Calculated properties

When Na2CuO2 (space group Immm, No. 71) is calculated with r2SCAN+U, the closest Cu–O contact distance is 1.97 Å and the closest Na–O contact distance is 2.30 Å.

We ran DFT-r2SCAN on GaHfTa2N2 (space group P63/mmc, No. 194) and found that its closest Ta–N contact distance is 2.20 Å, its closest Hf–N contact distance is 2.21 Å and its closest Ga–Ta contact distance is 2.81 Å.

We ran r2SCAN+U+rVV10 on K2MnGeCl6 (space group P-1, No. 2) and found that its closest Mn–Cl contact distance is 2.51 Å, its closest Ge–Cl contact distance is 2.63 Å and its closest K–Cl contact distance is 3.13 Å.

We ran r2SCAN+U on Tl3CeBr6 (space group P21/c, No. 14) and found that its closest Ce–Br contact distance is 2.92 Å and its closest Tl–Br contact distance is 3.27 Å.

When MgAgBi (space group F-43m, No. 216) is calculated with r2SCAN+rVV10, the closest Ag–Bi contact distance is 2.88 Å and the closest Mg–Ag contact distance is 2.88 Å.

When C10H6Br2Cl2CuI2N2 (space group C2/c, No. 15) is calculated with r2SCAN+rVV10, the closest Cu–Cl contact distance is 2.26 Å.

We ran DFT-r2SCAN on Ti3Co (space group Pnma) and found that its closest Ti–Co contact distance is 2.39 Å.

When SrMg3Zn2 (space group C2/m) is calculated with DFT-r2SCAN, the Zn–Zn nearest-neighbor distance is 2.44 Å, the closest Mg–Zn contact distance is 2.75 Å and the closest Sr–Zn contact distance is 3.43 Å.

When Y7Ir2S2 (space group Imm2) is calculated with DFT-r2SCAN, the closest Y–Ir contact distance is 2.80 Å and the closest Y–S contact distance is 2.88 Å.

We ran DFT-r2SCAN on V2Ir9Zn (space group P4/mmm, No. 123) and found that its closest V–Ir contact distance is 2.60 Å, its Ir–Ir nearest-neighbor distance is 2.67 Å and its closest Ir–Zn contact distance is 2.70 Å.

When YRhGa2 (space group Cmcm, No. 63) is calculated with DFT-r2SCAN, the Ga–Ga nearest-neighbor distance is 2.59 Å, the closest Rh–Ga contact distance is 2.60 Å and the closest Y–Rh contact distance is 2.85 Å.

When Ra2HgO2Br2 (space group C2/m, No. 12) is calculated with r2SCAN+rVV10, the closest Hg–O contact distance is 1.99 Å, the closest Ra–O contact distance is 2.66 Å and the closest Hg–Br contact distance is 3.46 Å.

When TaCrAl (space group Imma, No. 74) is calculated with DFT-r2SCAN, the Cr–Cr nearest-neighbor distance is 2.46 Å, the closest Cr–Al contact distance is 2.52 Å and the closest Ta–Al contact distance is 2.93 Å.

When Rb2ZnBr4 (space group P21/c, No. 14) is calculated with r2SCAN+rVV10, the closest Zn–Br contact distance is 2.38 Å and the closest Rb–Br contact distance is 3.40 Å.

When V2Cr3 (space group I4/mmm) is calculated with DFT-r2SCAN, the Cr–Cr nearest-neighbor distance is 2.52 Å and the closest V–Cr contact distance is 2.53 Å.

We ran r2SCAN+U on AcCrAsO6 (space group C2, No. 5) and found that its closest As–O contact distance is 1.82 Å, its closest Cr–O contact distance is 1.84 Å and its closest Ac–O contact distance is 2.50 Å.

When Zr3NiGe3 (space group C2/m, No. 12) is calculated with DFT-r2SCAN, the closest Ni–Ge contact distance is 2.31 Å, the Ge–Ge nearest-neighbor distance is 2.59 Å and the closest Zr–Ge contact distance is 2.72 Å.

When CuAl2O4 (space group Cm) is calculated with r2SCAN+U, the closest Al–O contact distance is 1.78 Å and the closest Cu–O contact distance is 1.84 Å.

We ran DFT-r2SCAN on Ag15AuIn4 (space group P4/mmm, No. 123) and found that its Ag–Ag nearest-neighbor distance is 2.90 Å, its closest Ag–Au contact distance is 2.90 Å and its closest Ag–In contact distance is 2.94 Å.

When Sr2Ga5Ge (space group Cmcm, No. 63) is calculated with DFT-r2SCAN, the Ga–Ga nearest-neighbor distance is 2.48 Å, the closest Ga–Ge contact distance is 2.54 Å, the closest Sr–Ga contact distance is 3.21 Å and the closest Sr–Ge contact distance is 3.33 Å.

We ran DFT-r2SCAN on La2Ni4PtSb3 (space group P-4m2, No. 115) and found that its closest Ni–Sb contact distance is 2.50 Å, its closest Ni–Pt contact distance is 2.53 Å and its closest La–Pt contact distance is 3.34 Å.

We ran DFT-r2SCAN on 2-MnP4 (space group P-1, No. 2) and found that its P–P nearest-neighbor distance is 2.18 Å and its closest Mn–P contact distance is 2.21 Å.

When Ti2RhN (space group R-3m, No. 166) is calculated with DFT-r2SCAN, the closest Ti–N contact distance is 2.08 Å and the closest Ti–Rh contact distance is 2.69 Å.

When MgNb2Pt9 (space group P4/mmm, No. 123) is calculated with DFT-r2SCAN, the closest Nb–Pt contact distance is 2.71 Å, the Pt–Pt nearest-neighbor distance is 2.78 Å and the closest Mg–Pt contact distance is 2.80 Å.

We ran r2SCAN+U+rVV10 on K2HgMnCl6 (space group P-1, No. 2) and found that its closest Mn–Cl contact distance is 2.51 Å, its closest Hg–Cl contact distance is 2.62 Å and its closest K–Cl contact distance is 3.12 Å.

When Cs2Cu3PaCl12 (space group R-3m, No. 166) is calculated with r2SCAN+U+rVV10, the closest Cu–Cl contact distance is 2.29 Å, the closest Pa–Cl contact distance is 2.56 Å and the closest Cs–Cl contact distance is 3.53 Å.

We ran r2SCAN+rVV10 on Tl3NdEr2S6 (space group C2/m, No. 12) and found that its closest Er–S contact distance is 2.72 Å, its closest Nd–S contact distance is 2.82 Å and its closest Tl–S contact distance is 3.16 Å.

We ran DFT-r2SCAN on RhPd3Si2 (space group Pmc21, No. 26) and found that its closest Pd–Si contact distance is 2.35 Å and its closest Rh–Si contact distance is 2.42 Å.

We ran DFT-r2SCAN on Hf3Ti3GeSi2 (space group P-62m, No. 189) and found that its closest Ti–Ge contact distance is 2.55 Å, its closest Ti–Si contact distance is 2.66 Å and its closest Hf–Si contact distance is 2.80 Å.

We ran DFT-r2SCAN on Pd3PtGe2 (space group Ibam, No. 72) and found that its closest Pd–Ge contact distance is 2.40 Å and its closest Pt–Ge contact distance is 2.52 Å.

We ran DFT-r2SCAN on Ir2Cu3Zn3 (space group Pmmm, No. 47) and found that its Cu–Cu nearest-neighbor distance is 2.53 Å, its closest Cu–Zn contact distance is 2.54 Å and its closest Ir–Zn contact distance is 2.55 Å.

When Mn5Co6Sb (space group Immm, No. 71) is calculated with DFT-r2SCAN, the closest Mn–Co contact distance is 2.44 Å and the closest Co–Sb contact distance is 2.54 Å.